Calculated properties

| compound | theory | remark | ΔEm, N interstitial [eV] |
|---|---|---|---|
| N diffusion in bulk fcc Ir | DFT (PBEsol) | the same calculation in r2SCAN missed its lab check | 2.10 |